Computed values

## CsYH$_4$ [P4/mbm]
r2SCAN results
enthalpy of formation: -0.36 eV atom⁻¹

## VCoGe [F-43m]
r2SCAN results
enthalpy of formation: -0.38 eV atom⁻¹

## Ba$_2$SiS$_4$ [P2$_1$/m]
r²SCAN+rVV10 results
enthalpy of formation: -1.92 eV atom⁻¹

## Sc$_4$Hf$_2$C$_4$NBr [P$\bar{3}$m1]
r2SCAN results
enthalpy of formation: -1.16 eV atom⁻¹